Calculated properties

When the point defect Os$_\text{Zr}$ in monoclinic zirconium oxide (charge +1, spin 3/2, about C1 symmetry, nucleus: O with 1 Os at 1.94 Å and 2 Zr at 2.23 to 2.25 Å, 1.94 Å from the atom with the most spin) is calculated with HSE, the ¹⁷O Fermi contact term is -3.88 MHz, the axial component of the ¹⁷O hyperfine tensor, (A∥ − A$_{iso}$)/2 is 5.35 MHz, the C$_{Q}$(¹⁷O) is -4.99 MHz, the EFG asymmetry parameter η is 0.16, the integrated spin magnetization in the atom's Voronoi volume is 0.183 electrons and the spin-up minus spin-down s occupation in the atom's PAW sphere is 0.002 electrons. When Na on Cu's site next to Na on Cu's site in Cu2O (Pn-3m) (charge 0) is calculated with r²SCAN, the mean QTAIM charge q(O) of 2 atoms 1.9 Å from the centre of the defect is -1.16 e, the QTAIM charge of a single O atom 2.7 Å away from the defect centre is -1.12 e, the QTAIM charge of a single O atom 2.8 Å away from the defect centre is -1.12 e, the mean QTAIM charge q(Cu) of 2 atoms 2.9 Å from the centre of the defect is 0.53 e, the QTAIM charge of a single Cu atom 3.0 Å away from the defect centre is 0.52 e and the QTAIM charge of a single Cu atom 3.5 Å away from the defect centre is 0.52 e. When C bound to the Si vacancy in orthorhombic zirconium disilicide (ZrSi$_{2}$) (Cmcm) (the lowest of the inequivalent Si sites, C next to 2 Si, including the vacancy's formation, C taken from diamond, removed Si referred to the pure element) is calculated with PBEsol on rescaled r2SCAN geometries (remark: not checked against measurements), the solution energy without ZPE correction is 2.31 eV. We ran RPBE//rev-vdW-DF2 on iodine transfer from adsorbed SiClI$_{2}$ to the Si-terminated HfSi(210) surface (b < c < a setting) to form adsorbed SiClI (remark: not checked against measurements) and found that its reaction energy at infinite separation of the adsorbed species is -0.22 eV. We ran a collision-limit estimate on ωB97M(2)//PBE0-D3(BJ) on the gas-phase reaction GaCl3(py) → GaCl3 + pyridine (py: pyridine) (remark: not checked against measurements) and found that its log₁₀ of the upper-bound high-pressure-limit rate coefficient in s⁻¹ at 200 °C is 1.8. We ran r2SCAN+rVV10 on the band of the C-C stretch of CH bonded to two C and Ru (mixed with the bend of CH bonded to two C and Ru; the higher in wavenumber of 2 such; 2 modes per cell) at the reacting site after the step RuCp2 → Ru(C5H5)* + C5H5* on bare Mo(110) (1.1 nm² cell) (remark: such values missed their lab check in r2SCAN+rVV10; the product may have lower forms) and found that its harmonic wave number of the lowest-energy mode in the band is 1368 cm^-1 and its max. harmonic freq. in the band is 1373 cm^-1. We ran RPBE on r2SCAN+rVV10 geometries on one Hf atom on free-standing monolayer GaSe with one Se vacancy in the upper face (remark: the same calculation in r2SCAN+rVV10 missed its lab check; the highest hop lies on one face, not in the crossing) and found that its energy at the penetration transition state, referenced to the free atom is -1.76 eV and its energy at the through-sheet saddle point with respect to an adatom on the defect-free sheet is -1.29 eV. When H bound to the Si vacancy in cubic nickel disilicide (NiSi$_{2}$) (Fm$\bar{3}$m) (H next to 1 Ni and 1 Si) is calculated with r²SCAN, the ħω_min of the three H normal modes (frozen host) is 72 meV, the second-lowest of the three local vibrational mode energies of H (host atoms fixed) is 122 meV and the highest vibrational mode energy ħω of H (host atoms fixed) is 187 meV. When adsorbed H$_{2}$O$_{2}$ → adsorbed OOH + adsorbed H on Rh(111) bearing 2.5 Me-amd ligands per nm² (1.57 nm² cell, Me-amd: N,N'-dimethylacetamidinate) is calculated with harmonic transition-state theory on rev-vdW-DF2 (remark: this method missed its lab check on clean surfaces' barriers; any barrier to entering the layer is left out; may be too fast, as any rise to the separated fragments isn't counted; a reactant or product has no intact minimum), the log₁₀ of the reaction probability per gas-surface collision at 300 °C, without blocking by the layer is 0.0. When La on Ta's site in amorphous TaB2 (mean over sites) is calculated with PBEsol on r2SCAN geometries (remark: not checked against measurements; a learned potential made the glass; other atoms move most in some hops; some hops differ from the host atom's; only 2 sites gave a value; sites were chosen for an easy hop of the host's atom), the vacancy-hop activation energy relative to Ta self-diffusion (migration barrier difference minus binding energy) is -1.86 eV. When the point defect Rh$_\text{N}$ in tetragonal dititanium nitride (Ti$_{2}$N) (P4$_{2}$/mnm) is calculated with PBEsol on r2SCAN geometries (remark: not checked against measurements), the heat of solution of rhodium (references: bulk Rh, N$_{2}$) is 7.14 eV. We ran a mean-field microkinetic model on rev-vdW-DF2 (worse than guessing on published processes) on the thermal ALD cycle Mo(C$_{6}$H$_{6}$)$_{2}$ → purge → SiH$_{2}$Cl$_{2}$ → purge for Mo$_{5}$Si$_{3}$ on the Si-terminated (110) surface of Mo$_{5}$Si$_{3}$ (doses: 10 Pa for 2 s then 100 Pa for 10 s, with 5 s purges) (remark: this model missed its lab check; the model has no sink for the precursor's carbon, so any that stays limits growth; some by-products' volatility is assumed; no growth of Mo5Si3, with solid C favoured; that may be false, as this functional puts deposition too far uphill; the lack of growth may be false, as a ligand can't leave in the model) and found that its net Mo gain per ALD cycle at a substrate temperature of 300 °C is 0.00 atoms/nm² and its net Si gain per ALD cycle at a substrate temperature of 300 °C is 0.00 atoms/nm².